First-principles data

hybrid DFT (HSE06) run on diamond cubic Si [Fd-3m], Se on Si's site next to interstitial Ni, in its lowest form at each charge finished: lowest principal value of the elastic dipole tensor for q = +1, EF = E_VBM (positive = expansive) = 3.6 eV, second-largest principal value of the elastic dipole tensor Pij at q = +1 with the Fermi level at the valence band edge (positive sign for expansion) = 6.1 eV, maximum eigenvalue of the elastic dipole tensor Pij for q = +1 and EF = E_VBM (positive = expansive) = 8.8 eV
DD-r2SCAN run on 3C-silicon carbide [F-43m], platinum incorporated on the silicon sublattice, ground-state structure at each charge state q (remark: the spin is unsure; not checked against measurements) finished: P_min (q = 0), lowest principal value of the elastic dipole tensor Pij (P > 0 for expansion) = 5.2 eV, P2 (q = 0), elastic dipole tensor eigenvalue with P1 ≤ P2 ≤ P3 (positive for expansion) = 12.1 eV, largest principal value of the elastic dipole tensor in charge state 0 (positive for lattice expansion) = 12.1 eV
HSEsol run on wurtzite aluminum nitride, pair made of zirconium incorporated on the aluminum sublattice and magnesium incorporated on the aluminum sublattice, ground-state structure at each charge state q (remark: not checked against measurements) finished: lowest principal value of the elastic dipole tensor for q = -1, EF = E_VBM (positive = expansive) = 4.4 eV, second-largest principal value of the elastic dipole tensor Pij at q = -1 with the Fermi level at the valence band edge (positive sign for expansion) = 25.9 eV, maximum eigenvalue of the elastic dipole tensor Pij for q = -1 and EF = E_VBM (positive = expansive) = 27.5 eV
hybrid DFT (HSE06) run on cubic gallium antimonide, copper incorporated on the gallium sublattice, ground-state structure at each charge state q (remark: not checked against measurements) finished: lowest principal value of the elastic dipole tensor for q = -1, EF = E_VBM (positive = expansive) = -7.1 eV, second-largest principal value of the elastic dipole tensor Pij at q = -1 with the Fermi level at the valence band edge (positive sign for expansion) = -0.5 eV, maximum eigenvalue of the elastic dipole tensor Pij for q = -1 and EF = E_VBM (positive = expansive) = -0.5 eV
hybrid DFT (HSE06) run on ZB gallium arsenide, pair made of silicon incorporated on the arsenic sublattice and sulfur incorporated on the arsenic sublattice, ground-state structure at each charge state q finished: P_min (q = 0), lowest principal value of the elastic dipole tensor Pij (P > 0 for expansion) = -1.9 eV, P2 (q = 0), elastic dipole tensor eigenvalue with P1 ≤ P2 ≤ P3 (positive for expansion) = -1.8 eV, largest principal value of the elastic dipole tensor in charge state 0 (positive for lattice expansion) = -1.4 eV
hybrid DFT (HSE06) run on HZO [Pc], pair made of interstitial oxygen and tantalum incorporated on the hafnium sublattice, ordered phase of the alloy, minimum-energy defect configuration at each q (remark: not checked against measurements) finished: lowest principal value of the elastic dipole tensor for q = -1, EF = E_VBM (positive = expansive) = -4.3 eV, second-largest principal value of the elastic dipole tensor Pij at q = -1 with the Fermi level at the valence band edge (positive sign for expansion) = -0.8 eV, maximum eigenvalue of the elastic dipole tensor Pij for q = -1 and EF = E_VBM (positive = expansive) = 13.4 eV
hybrid DFT (HSE06) run on monoclinic hafnium oxide, pair made of nitrogen incorporated on the oxygen sublattice and indium incorporated on the hafnium sublattice, ground-state structure at each charge state q (remark: the supercell may bias an open shell's anisotropy; not checked against measurements) finished: lowest principal value of the elastic dipole tensor for q = +3, EF = E_VBM (positive = expansive) = 5.1 eV, second-largest principal value of the elastic dipole tensor Pij at q = +3 with the Fermi level at the valence band edge (positive sign for expansion) = 12.9 eV, maximum eigenvalue of the elastic dipole tensor Pij for q = +3 and EF = E_VBM (positive = expansive) = 17.5 eV
DD-r2SCAN run on argutite (germanium dioxide), pair made of an oxygen vacancy and aluminum incorporated on the germanium sublattice, ground-state structure at each charge state q (remark: not checked against measurements) finished: lowest principal value of the elastic dipole tensor for q = +1, EF = E_VBM (positive = expansive) = -5.8 eV, second-largest principal value of the elastic dipole tensor Pij at q = +1 with the Fermi level at the valence band edge (positive sign for expansion) = 3.6 eV, maximum eigenvalue of the elastic dipole tensor Pij for q = +1 and EF = E_VBM (positive = expansive) = 9.3 eV